DFT results

- Ga vacancy in the interface region of an Al₂O₃ overlayer on Ga-terminated GaAs(001), 9.0 Å into the GaAs from interface 2, the lower cation-terminated (001) face of GaAs against Al2O3, at a site bonded to 4 As: TASK (remark: one site in one model; the defect moves or rebonds away from this site; not converged with the cell's size; the same calculation in HSE06 missed its lab check) (+1/-2) charge transition level above the VBM of GaAs 0.28 eV